Computed values

## 4H-SiC [P63mc], B on Si's site next to Ga on Si's site, 4H polytype, charge -1, spin 1/2, on the hexagonal site of Si and the hexagonal site of Si, about C1 symmetry, nucleus: Si with 4 C at 1.89 to 1.90 Å, 1.89 Å from the atom with the most spin
DD-PBE0 on HSE06 geometries results
remark: the isotropic part lacks core polarization
isotropic ²⁹Si hyperfine coupling a: 20.9 MHz
axial ²⁹Si hyperfine coupling b (A∥ = a + 2b): -1.39 MHz

## diamond cubic Si [Fd-3m], Bi on Si's site next to Se on Si's site, charge 0, spin 1/2, about C3v symmetry, nucleus: Si with 4 Si at 2.34 to 2.36 Å, 5.79 Å from the atom with the most spin, mean of 3 alike
r²SCAN on HSE06 geometries results
remark: probably depends on the cell's size; the isotropic part lacks core polarization
isotropic ²⁹Si hyperfine coupling a: -18.8 MHz
axial ²⁹Si hyperfine coupling b (A∥ = a + 2b): -0.52 MHz